Computed values

compound, symmetry, system, method, remark, Seebeck coefficient α for a doping density of 1e+18/cm³ at 900 K [uV/K], Seebeck coefficient α for a doping density of 1e+19/cm³ at 900 K [uV/K], Seebeck coefficient α for a doping density of 1e+20/cm³ at 900 K [uV/K], Seebeck coefficient α for a doping density of 1e+21/cm³ at 900 K [uV/K]
trigonal Bi2 Ge2 S5, #164, hole transport, r2SCAN with spin–orbit coupling, "The undoped crystal's own electrons and holes change the coefficient by 10 μV/K or more up to 10¹⁹ per cm³ at 600 K and up to 10²⁰ at 900 K, and the second set's often at heavier doping and lower temperature too. Those values hang on the gap, and on giving electrons and holes the same relaxation time. r2SCAN usually makes a gap too narrow. HSE06 gives these bands a gap of 0.62 eV", 67, 177, 304, 135
cubic O3 W1, #204, hole transport, r2SCAN with spin–orbit coupling, "The undoped crystal's own electrons and holes change the coefficient by 10 μV/K or more up to 10¹⁹ per cm³ at 900 K, and the second set's often at heavier doping and lower temperature too. Those values, of which some even have their sign reversed, hang on the gap, and on giving electrons and holes the same relaxation time. r2SCAN usually makes a gap too narrow. HSE06 gives these bands a gap of 1.89 eV", -236, 654, 506, 308
NdAlO3 perovskite, #167, hole transport, HSE06, -, 859, 661, 463, 269
h-BN-type MgO, -, hole transport, HSE06 with spin–orbit coupling, -, 710, 512, 322, 184
monoclinic Al1 Rb6 Sb3, #11, hole transport, HSE06 with spin–orbit coupling, -, 162, 447, 258, 68
ullmannite-type BiIrS, -, hole transport, HSE06 with spin–orbit coupling, -, 656, 477, 283, 109
orthorhombic K1 O7 P2 Y1, #63, hole transport, r2SCAN with spin–orbit coupling, -, 832, 634, 436, 239
monoclinic F13 Hf2 Na5, #12, hole transport, HSE06 with spin–orbit coupling, "The holes are so heavy that they may hop rather than move in bands, which the calculation assumes", 851, 653, 454, 255
tetragonal Hf3 O10 Sr4, #139, CB electrons, r2SCAN with spin–orbit coupling, -, -599, -401, -212, -92
HBO2, P21/c, electrons, r2SCAN with spin–orbit coupling, -, -576, -379, -196, -87
CsAlMo2O8, P-3m1, holes, HSE06 with spin–orbit coupling, -, 810, 612, 414, 227
orthorhombic Ga2 S2 Se2 Sr1, #66, hole transport, r2SCAN with spin–orbit coupling, -, 701, 502, 306, 128